Si(110), with one H on each top Si atom, etch step (*Si)(*SiH)Si(OH)2 + H2O2(g) → (*Si)Si(OH)3 + *SiH(OH) (H2O2 breaking the Si-Si chain bond; once the site has reacted with 1 H2O), 1.25 nm² cell
functional: r²SCAN+rVV10
change in the cell's outward dipole (after the step, with any gaseous product gone, from the surface before the step): 0.01 e Å

α-cristobalite SiO2(101) with 4.9 OCH3 per 100 Å², etch step (*O)3Si(OCH3) + HF(g) → (*O)2SiF(OCH3) + *OH (HF breaking the Si-O back bond), 1.63 nm² cell
functional: r²SCAN+rVV10
remark: the product has a lower form
change in the cell's outward dipole (with the products adsorbed, from the surface before the step): 0.04 e Å

Ge(100)-2×1 with the dangling bond of every dimer atom saturated by one F, etch step (*Ge)2GeF2 + Br2(g) → (*Ge)GeBrF2 + *GeBr (Br2 breaking the Ge-Ge back bond; once the site has reacted with 1 F2), 1.28 nm² cell
functional: r²SCAN+rVV10
change in the cell's outward dipole (after the step, with any gaseous product gone, from the surface before the step): 0.02 e Å

Si0.5Ge0.5(100)-2×1 with one F saturating the dangling bond of each dimer atom, etch step (*Si)SiF3 + *Ge-F → *Si-*Ge + SiF4(g), where the two that stay were already bonded before the step (SiF4 leaving, with a neighbour's F; once the site has reacted with 2 F2), at the Si that starts bonded to F at 1.56, F at 1.58, F at 1.60 and Si at 2.33 Å, whose 2.33 Å bond breaks, 1.22 nm² cell
functional: r²SCAN+rVV10
remark: one random arrangement of the alloy
change in the cell's outward dipole (at the transition state, from the surface before the step): 0.00 e Å
Hirshfeld charge of the reacting Ge atom (at the transition state): 0.13 e
Hirshfeld charge of the reacting F atom (at the transition state): -0.12 e

amorphous Ta2O5 with 4.7 OH per nm², etch step *Ta + *OH + HF(g) + NH3(g) → *Ta-F + H2O(g) + NH3(g) (HF turning OH into H2O, with NH3 as the proton's relay), at a site with one Ta that starts bonded to O at 1.88, O at 1.89, O at 1.90, O at 1.91 and O at 2.05 Å, 1.27 nm² cell
functional: r²SCAN+rVV10
remark: one patch of a glass that a learned potential made; the saddle covers only a later part of the step; the surface is metastable, as it has a lower form
change in the cell's outward dipole (at the transition state, from the surface before the step): 0.18 e Å

otherwise clean GaP(001)-2×4, mixed-dimer model, reaction AsH3(g) + Cl* → AsH2* + HCl(g) (exchange with a surface group; the molecule's H atom bonds to the surface group's Cl atom, and the rest of the molecule stays on the surface) at a surface Ga atom, a neighbouring P bears H, 2.36 nm² cell
functional: r²SCAN+rVV10
change in the cell's outward dipole (after the step, with any gaseous product gone, from the surface before the step): 0.25 e Å